GaTe, atomically thin sheet, in the unit cell of GaSe
functional: GGA-PBEsol
ionization energy: 4.3 eV

HfSeTe, sheet, +1.2% biaxial strain in its plane
functional: r²SCAN
ionization energy: 5.2 eV

WS2, sheet, +1.6% biaxial strain in its plane
functional: r²SCAN
ionization energy: 5.8 eV

Mn2AsPS6, sheet
functional: GGA-PBEsol
remark: doubtful
ionization energy: 4.9 eV

In<sub>6</sub>TeS<sub>5</sub>, atomically thin sheet, uniaxial strain ε<sub>xx</sub> = -1.5%, x ∥ shortest lattice vector
functional: r2SCAN+rVV10
remark: doubtful
ionization energy: 6.6 eV

In2TaNbP4I4, sheet
functional: DFT-LDA
remark: doubtful
ionization energy: 5.7 eV

As, atomically thin sheet
functional: revTPSS
ionization energy: 4.4 eV

GeSe, atomically thin sheet
functional: LAK
ionization energy: 4.2 eV